Computed values

Compound & Space group & System & Theory & Remark & Result \\
\hline
TiCaLi$_2$O$_4$ & Pnma & - & r2SCAN meta-GGA & - & magnetization M 0.00 μB/atom \\
Cu$_2$Pt$_3$Co & P4/mmm & - & r2SCAN meta-GGA & - & volume 13.4 Å3/atom \\
Al$_2$SrC$_2$ & P-3m1 & - & r2SCAN meta-GGA & - & calculated density 3.89 g/cm3; E$_{hull}$ (compound itself excluded from the hull) -4 meV per atom; cohesive energy per atom 5.07 eV atom⁻¹ \\
SrCeGd11Cu3O24 & P1 & - & HSE06 hybrid DFT & - & volume 13.9 Å3/atom \\
Bi$_4$Sb$_3$Te & Pm & - & r2SCAN+rVV10 & - & volume 32.5 Å3/atom \\
CsGeBr$_3$ & Cmc2$_1$ & (1 0 0) face & r2SCAN+rVV10 & about 0.9 eV less on a face of like energy & electron affinity E$_{ea}$ calculated with a semilocal XC functional 3.74 eV; IE (semilocal DFT) 4.83 eV \\
Ta$_2$MnCu$_3$K$_6$Se$_4$S$_8$ & Fddd & - & r2SCAN meta-GGA & the magnetic order is undecided & maximum magnetic moment on an individual atom 2.45 Bohr magnetons; J$_s$ 0.04 T; FM stabilisation energy against the most favourable competing order 0.0 meV per magnetic atom \\
Sr5Cr2N6 & C2/c & - & r2SCAN meta-GGA & - & G-modulus 40 GPa; Young's modulus E 104 GPa \\
GaNi$_6$Ge & Fm-3m & - & r2SCAN meta-GGA & - & G-modulus 100 GPa; Young's modulus E 258 GPa \\
Hf5Ta2C6O2 & P-3m1 & (0001) surface & DFT (PBEsol) & - & surface energy per unit area 0.01 J/m^2 \\
LiAl2AsS2 & Cmc21 & - & r2SCAN meta-GGA & - & calculated density 2.64 g/cm3; E$_{hull}$ (compound itself excluded from the hull) 26 meV per atom; cohesive energy per atom 4.09 eV atom⁻¹ \\
BaPt & P63/mmc & - & r2SCAN meta-GGA & - & calculated density 9.05 g/cm3; E$_{hull}$ (compound itself excluded from the hull) -43 meV per atom; cohesive energy per atom 4.75 eV atom⁻¹; density of states at the Fermi level 0.25 per eV per atom \\